Calculated properties

ZrSnS4 (space group P21), (1 0 0) facet, film 12.5 angstroms in thickness by r2SCAN+D3(BJ)-ATM → calculated bandgap 0.85 eV
LaFeGe3 (space group I4mm), (1 0 0) facet, film 6.5 angstroms in thickness by AM05 (remark: doubtful: it includes the strain energy of another functional's geometry) → surface formation energy 1.28 J m-2
Sb4STe5 (space group Cm), atomically thin sheet, 3-layer stack by HSE06+D3 (remark: doubtful) → ionization potential 4.45 eV
Pd10CdNi (space group C2/m) by r2SCAN+rVV10 → density of states within about 0.4 eV of the Fermi energy 1.071 states/eV per atom, spin polarization near the Fermi level -30.23 %, maximum local spin moment 1.304 Bohr magnetons
BaMg2Bi2 (space group I4/mmm), (1 0 1) facet, film 4.4 angstroms in thickness by mBEEF → calculated bandgap 0.86 eV
Ge2PtS2Te2 (space group C2/m), sheet, 3 layers by r2SCAN+D3(BJ) → energy of cleavage 0.40 J m-2
HfS2 (hafnium disulfide), Ti_{Hf} in a sheet, doped with 6.25% titanium by r²SCAN → EA 5.30 eV
MgGa2HfO6 (space group R3), neutral Vac_{O} (site 2 of 2), 40-atom simulation cell, with respect to the elemental phases by MS-PBEl (remark: doubtful: it includes the strain energy of another functional's geometry) → E_f 4.68 eV
Ag3PS4 (silver thiophosphate) (space group Pmn21), Cr_{P}, substitution level 1/4 by r²SCAN (remark: doubtful) → substitutional energy -0.22 eV
ilmenite-type lithium niobate (space group R-3), Hg_{Li}, substitution level 1/8 by MVS → calculated largest energy gap near the Fermi level 3.740 eV, calculated gap between the highest occupied and lowest unoccupied levels 0.121 eV; vs measured: undoped LiNbO3 (R3c): optical gap 3.9 eV (single crystal)
Cd7Se2Te5 (space group R3m), neutral H_{i}, cell size N_atoms = 42 by r2SCAN+D3(BJ)-ATM (remark: doubtful: the moment doesn't fit the electron count, so bands are partly filled on this k-mesh) → total spin magnetic moment of the cell 0.778 Bohr magnetons, maximum local spin moment 0.056 Bohr magnetons
Ti3Zn3N (space group Fd-3m), Mo substituting for Ti, 1 in 12 by r²SCAN → density of states within about 0.4 eV of the Fermi energy 0.604 states/eV per atom
Co2AlSi (space group Fm-3m), (1 1 0) facet, film 5.9 angstroms in thickness by r²SCAN → density of states within about 0.2 eV of the Fermi energy 0.475 states/eV per atom, spin polarization near the Fermi level 4.93 %, maximum local spin moment 0.818 Bohr magnetons
Cu2MoCl6, atomically thin sheet by r²SCAN → work function 6.02 eV
Sc2HfSiO7 (space group Cm), neutral Vac_{Hf}, cell size N_atoms = 44 by GGA-PBEsol → total spin magnetic moment of the cell 4 Bohr magnetons, maximum local spin moment 0.699 Bohr magnetons
LiAuH2 (space group R-3m), (11-20) surface, 14.1 Å film by HSE12 (remark: doubtful: the k-points may have missed a band edge, or a crossing of bands) → calculated bandgap 1.77 eV
Cu2ZnSnS4 (space group I-4), Pt substituting for Cu (site 2 of 2), 1 in 8 by HSE06 → calculated largest energy gap near the Fermi level 0.580 eV, calculated gap between the highest occupied and lowest unoccupied levels 0.000 eV
Heusler TiPd2Sn, (1 1 0) facet, film 4.5 angstroms in thickness by TM → work function 4.30 eV
Zn2Cr3AlSe8 (space group R-3m) by HSE12 → calculated bandgap 1.67 eV
ZrMnPt2 (space group I4/mmm), Ag_{Pt}, substitution level 1/16 by r²SCAN → unit-cell edge length a 4.120 Å, c-axis lattice parameter 7.795 Å, avg. dopant–NN distance (12 neighbors) 2.883 Å, change in average atomic volume 0.489 %
Mg3MnN3 (space group Cmcm), O substituting for N (6-fold site), 1 in 12 by DD-PBE0 → calculated largest energy gap near the Fermi level 0.942 eV, calculated gap between the highest occupied and lowest unoccupied levels 0.942 eV, total spin magnetic moment of the cell 1 Bohr magnetons, maximum local spin moment 2.475 Bohr magnetons
Mg2CdZn2Se5 (space group Imm2), (1 0 0) facet, film 6.2 angstroms in thickness by GGA-PBEsol → calculated smallest valence-to-conduction band gap at the same k-point 2.074 eV
LuF3 (lutetium fluoride) (space group Pm-3m), neutral Cu_{i}, lutetium-rich, 32 atoms/cell by MACE-MPA-0 (machine-learned potential) → E_f 3.05 eV
Na3Tl2Br5 (space group C2/m) by rev-vdW-DF2 → hole effective mass (harmonic mean over directions) 1.023 m_e
Ni6Fe4CoPt (space group P1) by r²SCAN → average distance from Pt to its 12 nearest neighbors 2.569 Å
D019 WIr3 (space group P63/mmc), In_{Ir}, substitution level 1/18 by optPBE-vdW → density of states within about 0.4 eV of the Fermi energy 0.661 states/eV per atom
Mg3Ir2Ag, (110) film, about 11 Å thick (on the ordered crystal's own axes), with Pd for the outermost Ag by HSE06 → calculated bandgap 0.00 eV
BaGaAl (space group P3m1), neutral Ba_{i}, cell size N_atoms = 54 by GGA-PBEsol → density of states within about 0.4 eV of the Fermi energy 0.704 states/eV per atom
AuCu2 (space group I4/mmm), (1 1 0) facet, film 6.5 angstroms in thickness by r²SCAN → calculated bandgap 0.00 eV
SrCu2O2 (space group Fddd), Se substituting for Cu, 1 in 12 by PET-OMat-S (machine-learned potential) → substitutional energy 0.71 eV
AgTlI2 (space group I4/mcm), neutral Li_{i}, 32-atom simulation cell, with respect to the elemental phases by r²SCAN → E_f -0.24 eV
EuLaI4 (space group C2/c), S_{I} (site 2 of 2), substitution level 1/16 by GGA-PBEsol → unit-cell edge length a 9.959 Å, unit cell dimension b 14.46 Å, c-axis lattice parameter 7.354 Å, avg. dopant–NN distance (4 neighbors) 2.860 Å, change in average atomic volume -1.858 %